I atom transfer from adsorbed SiI₂ to the Si-terminated (112) surface of tetragonal MoSi₂, leaving SiI* by harmonic transition-state theory on RPBE//rev-vdW-DF2 (remark: the surface itself rearranges) -> log10 of the backward rate constant in site⁻¹ s⁻¹ at 300 °C and unit coverages 7.3
gaseous PtI4, name: platinum tetraiodide by PBE0-D3(BJ)//ωB97X-D3(BJ) (remark: not checked against measurements) -> adiabatic ionisation potential (AIP) for forming the rearranged cation 8.27 eV, adiabatic EA 4.21 eV
cyclo[CCCH(O)CHCH]* → CCHCHCH(C)O* on Ru(101̄1) by r2SCAN+rVV10//rev-vdW-DF2 (remark: not checked against measurements) -> reaction energy for separately adsorbed reactants and products -0.77 eV
gaseous Mo(dmae), name: (2-dimethylaminoethoxo)molybdenum by ωB97X-D3(BJ) -> charge on the Mo atom from Hirshfeld population analysis (HPA) 0.13 e, Hirshfeld charge on the 2-dimethylaminoethoxo ligand -0.13 e, Hirshfeld spin density on Mo 4.69, Hirshfeld spin population on the 2-dimethylaminoethoxo ligand 0.31
elementary step C₂H₆* → 2CH₃* on the Cu(111) surface by rev-vdW-DF2 (remark: not checked against measurements) -> reaction energy for separately adsorbed reactants and products 1.14 eV
hydrogenated amorphous silicon carbide (a-SiC:H, 42 at.% H, Si₄₀C₄₄H₆₀ cell), one Ar atom, at the migration bottleneck of one glass model, centred 0.98 Å from the nearest atom before gas insertion, tightest contact 2.23 Å from guest Ar to host H by transition-state theory on r2SCAN+rVV10 (remark: not checked against measurements; the glass is a bond-switching model; the top is approximate, as no saddle converged; uncertain by an order of magnitude or more; a real film may be far more permeable) -> cell-specific log10 permeability (mol/(m s Pa), dilute gas, T = 25 °C) -57.3, cell-specific log10 permeability (mol/(m s Pa), dilute gas, T = 200 °C) -41.4, cell-specific log10 permeability (mol/(m s Pa), dilute gas, T = 400 °C) -33.4
adsorbate-free Mo (110) facet, surface Mo atom (bonded to 10 Mo, and to C and O of the adsorbate; level with the adsorbate-free surface's top heavy atom; one of 2 alike) beside intact adsorbed CoCp(CO)2, at a coverage of 0.89/nm² by RPBE ΔSCF on r2SCAN+rVV10 geometries (remark: its lab check passed, but had no case like this) -> Mo 3d5/2 XPS peak position on a Fermi-referenced binding-energy scale calibrated with one measured line 227.90 eV, Mo 3d5/2 core-level shift with respect to the substrate line 0.01 eV
single Li atom on free-standing monolayer 1H-MoS₂ with a single Mo vacancy, relaxed adsorption geometry by r2SCAN+rVV10 (remark: this method missed its lab check) -> atom–sheet distance, measured from the sheet's mid-plane 2.45 Å
hydroxylated wurtzite ZnO(0001), with 5.6 bridging OH per nm², after adsorbing 7.4 HF per nm², 1.08 nm² cell by r2SCAN+rVV10 (remark: a rebuilt layer, which a real surface needn't reach; the polar slab has an unscreened field) -> mean QTAIM (Bader) atomic charge of added F bonded to 2 Zn -0.79 e, average F–Zn bond length of added F bonded to 2 Zn 2.092 Å
the reaction SiCH3* + H* → CH4* + Si* on Si-terminated CoSi2(111) by rev-vdW-DF2 (remark: this method missed its lab check) -> ETS − EIS, with the reactants adsorbed separately as the initial state 2.38 eV
In(OAc)⁺ + OAc + 2e⁻ channel in electron ionization of gas-phase In(OAc)₂ by PBE0-D3(BJ)//ωB97X-D3(BJ) (remark: not checked against measurements) -> Eth (thermochemical, 0 K) 10.67 eV
reaction SiF(OSiH₃)(g) + e⁻ → SiF⁻(g) + SiH₃O(g) by r2SCAN-D4//ωB97X-D3(BJ) (remark: not checked against measurements) -> Eth (thermochemical, 0 K) 4.42 eV
amorphous InGaZnO4 with 6.9 OH per nm², reaction O-SiH3* + H2O → O-SiH2(OH)* + H2 (co-reactant's ligand exchange; following O-H* + SiH3(NiPr2) → O-SiH3* + HNiPr2; the grafted Si is bonded to one O of the surface), 1.16 nm² cell by transition-state theory on ωB97M-V//r2SCAN+rVV10 (remark: r2SCAN+rVV10 missed its lab check on barriers; a higher saddle may lie on the way; one patch of a glass that a learned potential made; the barrier may be largely the molecule's release from another site) -> base-10 logarithm of the rate constant (s⁻¹) at 400 °C, with the adsorbed state as the initial state 1.2
gaseous tetrakis(ethylmethylamido)titanium (Ti(NEtMe)4), C atom (bonded to 3 H and N; one of 4 alike), isolated, in vacuum by r2SCAN+rVV10 -> distance from C to its nearest bonded H neighbour 1.09 Å, longest C–H bond 1.10 Å, d(C–N) 1.45 Å
isolated neutral K–I atom pair, energies in the center-of-mass system, classical scattering by the repulsive branch of the lowest state identified by scalar-relativistic Hartree-Fock (remark: not checked against measurements) -> σMT(E = 100 eV) 5.26 Å², σMT(E = 300 eV) 3.02 Å², σMT(E = 1000 eV) 1.47 Å², σMT(E = 3000 eV) 0.715 Å²
one Cr atom on free-standing graphene with a single C vacancy, at 4% biaxial tension by r2SCAN+rVV10 (remark: not checked against measurements; leaving the opening costs more) -> permeation barrier across the sheet, referenced to the landing site 1.74 eV